DFT results

rev-vdW-DF2//r2SCAN+rVV10 gives the reaction O-SiMe3* + Hf(NEtMe)4 → O-Hf(NEtMe)3* + SiMe3(NEtMe) (inhibitor's displacement; following O-H* + SiMe3(NMe2) → O-SiMe3* + HNMe2; the grafted Si is bonded to one O of the surface) on α-cristobalite SiO2(101) with 4.9 single Si-OH groups per nm² (surface supercell of 1.63 nm²) (remark: not checked against measurements; a higher saddle may lie on the way; includes a rearrangement after desorption) an overall energy barrier including desorption (largest rise from any state to a later one) of 2.41 eV.